Calculated properties

Task: estimate the r2SCAN+rVV10 result for diamond(111), with one H on each top C atom, after adsorbing 2.3 HF per nm² (0.88 nm² surface cell) (remark: a rebuilt layer, which a real surface needn't reach; from a provisional projection).
Answer: mean ICOHP for F-C pairs where the added F binds to 1 C -8.49 eV and ICOBI_avg (F–C) for added F with 1 F–C bonds 0.72